r²SCAN run on indium zinc oxide (amorphous, 1 In per 5 Zn), Zn atom (bonded to 4 O; 3.92 Å from the defect) at an O vacancy (charge +2; the missing O was bonded to 4 Zn; nearest metals Zn at 1.9 Å, Zn at 2.3 Å, Zn at 2.3 Å, Zn at 2.6 Å and Zn at 3.1 Å) (remark: such values missed their lab check; a learned potential made the glass; the sign means little, as η is near 1) finished: quadrupole coupling C_Q of ⁶⁷Zn = -18.6 MHz, field-gradient asymmetry η = 0.97
r²SCAN run on diffusion of the Co vacancy along the coincidence interface of Si-terminated CoSi2(111) with N-terminated wurtzite AlN(000-1), commensurate 9:13 interface supercell, rotated 13.9°, AlN strained 0.7%/0.7% (remark: this method missed its lab check; an idealized interface) finished: migration barrier (along [-101]) = 2.41 eV, migration barrier (along [1-21]) = 2.77 eV, migration barrier in the easiest direction minus the bulk's = -0.22 eV, migration barrier in the easiest direction minus the bulk's, plus the segregation energy = -1.48 eV
r2SCAN + harmonic transition-state theory run on V_O near the interfaces of SiO₂ on the two polar faces of 4H-SiC, 0.9 Å into the amorphous SiO2 from interface 1, the Si face, (0001), of 4H-SiC against SiO2, total charge +1, reaction: Si-H-Si → Si-Si + H on a nearby anion (remark: one path at one site in one model; only H's modes are counted; no tunnelling; not checked against measurements) finished: kinetic isotope effect on the forward rate, hydrogen over deuterium (at 125 °C) = 2.0, kinetic isotope effect on the forward rate, hydrogen over deuterium (at 400 °C) = 1.6
GGA-PBEsol run on Pd adatom on W(110) (remark: the same calculation in r2SCAN+rVV10 missed its lab check on barriers) finished: hopping diffusion barrier in the easiest direction = 0.511 eV
CCSD(T)//ωB97X-D3(BJ) run on gas-phase ion-pair formation e⁻ + tBuOH → tBu⁺ + OH⁻ + e⁻, parent molecule: tert-butanol (remark: not checked against measurements) finished: thermochemical threshold energy at 0 K = 9.10 eV
r2SCAN+rVV10//rev-vdW-DF2 run on the reaction Ru(C2H5)Cp(CO)2* + O* → Ru(CH3CH)Cp(CO)2* + OH* on Ru(0001) (remark: the same calculation in rev-vdW-DF2 missed its lab check) finished: activation barrier from the separately adsorbed reactants = 1.41 eV
GGA-PBEsol run on TiO₂ in the rutile structure with Ca on 1 of the Ti sites and 1 O site left vacant in 12 formula units, lowest-energy configuration found, relaxed to zero stress, space group P1, parent rutile axes with a ≤ b (remark: the same calculation in r2SCAN+rVV10 missed its lab check; the rutile cell is partly reconstructed; the rutile cell can't hold a distortion that may lower it; functionals disagree on whether it's polar; the cell is polar, so this may be a frozen ferroelectric's response; undoped rutile TiO2 comes out much too soft) finished: soft-mode frequency along a = 46 cm-1, soft-mode frequency along b = 39 cm-1, soft-mode frequency along c = 39 cm-1, soft-mode share of the ionic permittivity along a = 0.14, soft-mode share of the ionic permittivity along b = 0.19, soft-mode share of the ionic permittivity along c = 0.45
transition-state theory on optB88-vdW//r2SCAN+rVV10 (no better than guessing on published processes) run on bare Ru(0001) surface versus a methylated amorphous SiO₂ surface used to model SiOCH, with 2.8 Si-CH₃ and 1.4 OH per nm², initial uptake of (ethylcyclopentadienyl)(pyrrolyl)ruthenium after the inhibitor bis(dimethylamino)dimethylsilane (100 Pa; a full layer wherever it stays), precursor partial pressure 10 Pa (remark: r2SCAN+rVV10 missed its lab check on sticking probabilities; first steps on ideal surfaces, not a film's selectivity; one patch of a glass that a learned potential made; the slab may have a lower form; this approach missed its lab check on selectivity; uptake on Ru(0001) may be too high; uptake on SiOCH is rough) finished: log10 of the uptake rate on Ru(0001) over that on SiOCH (150 °C) = -0.6, log10 of the uptake rate on Ru(0001) over that on SiOCH (250 °C) = -1.5, log10 of the uptake rate on Ru(0001) over that on SiOCH (350 °C) = -1.8
r2SCAN on HSE06 geometries run on rutile SnO₂ (space group P4₂/mnm), Mg atom occupying a Sn lattice site, charge -1, spin 1/2, about Cs symmetry, nucleus: O with 2 Sn at 2.01 to 2.02 Å and 1 Mg at 2.08 Å, 2.92 Å from the atom with the most spin, mean of 2 alike (remark: in a test radical the isotropic part was over 25% off the all-electron value) finished: isotropic ¹⁷O hyperfine coupling a = -7.30 MHz, axial ¹⁷O hyperfine coupling b (A∥ = a + 2b) = -8.36 MHz
r2SCAN+rVV10//rev-vdW-DF2 run on reaction Cu(acac)2* → Cu(CH3C(O)CHC(CH2)O)(acac)* + H* on Al-terminated θ-CuAl2(001) precovered with 5.5 C2H5 per nm², 1.83 nm² cell, acac: acetylacetonate (remark: the same calculation in rev-vdW-DF2 missed its lab check on clean surfaces' barriers; the surface itself rearranges; the layer rearranges into a higher form than its reference, and a lower one may exist) finished: energy of the transition state relative to the gas-phase reactant = 0.28 eV
HSE06 on r2SCAN geometries run on InGaZnO₄ in the amorphous state, O atom (bonded to 2 In, 1 Ga and 1 Zn; 3.98 Å from the defect) at interstitial H (charge -1; as H on metal; nearest metals In at 1.8 Å, In at 1.8 Å, Ga at 2.7 Å, Ga at 3.1 Å and In at 3.2 Å) (remark: such values missed their lab check; a learned potential made the glass; usually not the lowest form at this charge) finished: quadrupole coupling C_Q of ¹⁷O = 2.48 MHz
harmonic transition-state theory on optB88-vdW//rev-vdW-DF2 run on reaction C2H2* → 2 CH* on Ni-terminated δ-Ni2Si(100) (axes b < a < c) (remark: the same calculation in rev-vdW-DF2 missed its lab check on barriers; the saddle has no imaginary mode on a rigid slab; the surface itself rearranges; the barrier may be too low, as DFT didn't follow the whole path) finished: log10 of the forward rate constant in s⁻¹ (200 °C) = -3.3, log10 of the forward rate constant in s⁻¹ (300 °C) = -0.4, log10 of the forward rate constant in s⁻¹ (400 °C) = 1.6, log10 of the backward rate constant in s⁻¹ (300 °C, per site at unit coverages) = 5.2, log10 of the reaction probability per collision from the gas (300 °C) = -0.9